Calculated properties

According to LAK on r²SCAN geometries, a Ga atom (neighbours O at 1.83, 1.86, 1.87, 1.94 and 2.13 Å; nearest metal Ga at 2.91 Å; 5.11 Å from the defect) at an O vacancy (charge +1; the missing O was bonded to 3 Ga; nearest metals Ga at 1.9 Å, Ga at 2.1 Å, Ga at 2.4 Å, Ga at 2.4 Å and Ga at 3.2 Å) in amorphous gallium zinc oxide with an atomic Ga:Zn ratio of 5:1 (remark: not checked against measurements; a learned potential made the glass; the isotropic part lacks core polarization; this form is never the stable one in HSE06) has a ⁶⁹Ga isotropic hyperfine coupling constant of 31.6 MHz, a principal value of A(⁶⁹Ga) with the smallest magnitude of 29.9 MHz, a principal value of A(⁶⁹Ga) with the second-largest magnitude of 30.3 MHz and a largest-magnitude principal value of the ⁶⁹Ga hyperfine tensor of 34.6 MHz. According to LAK on r²SCAN geometries, a Ga atom (neighbours O at 1.82, 1.84, 1.89 and 1.91 Å; H at 1.79 Å; nearest metal Ga at 3.05 Å; 1.79 Å from the defect) at interstitial H (charge 0; as H on metal; nearest metals Ga at 1.8 Å, Ga at 2.5 Å, Ga at 2.5 Å, Ga at 2.8 Å and Ga at 3.0 Å) in a-Ga2O3 (remark: a learned potential made the glass; the isotropic part lacks core polarization; this form is never the stable one in HSE06) has a ⁶⁹Ga isotropic hyperfine coupling constant of -208 MHz, a principal value of A(⁶⁹Ga) with the smallest magnitude of -174 MHz, a principal value of A(⁶⁹Ga) with the second-largest magnitude of -221 MHz and a largest-magnitude principal value of the ⁶⁹Ga hyperfine tensor of -228 MHz. At the HSE06 on r²SCAN geometries level, a Ga atom (neighbours O at 1.86, 1.86, 1.91 and 1.92 Å; nearest metal Ga at 2.97 Å; 5.27 Å from the defect) at an O vacancy (charge +1; the missing O was bonded to 1 In and 2 Zn; nearest metals Zn at 1.7 Å, In at 2.2 Å, Zn at 2.3 Å, Zn at 3.7 Å and In at 4.0 Å) in low-density non-crystalline InGaZnO4 (mass density 5.24 g/cm³) (remark: not checked against measurements; a learned potential made the glass; this method's Ga and In couplings were 30 to 70% too small in two measured radicals; the isotropic part lacks core polarization; this form is never the stable one in HSE06) shows a ⁶⁹Ga isotropic hyperfine coupling constant of 24.9 MHz, a principal value of A(⁶⁹Ga) with the smallest magnitude of 23.9 MHz, a principal value of A(⁶⁹Ga) with the second-largest magnitude of 24.4 MHz and a largest-magnitude principal value of the ⁶⁹Ga hyperfine tensor of 26.6 MHz.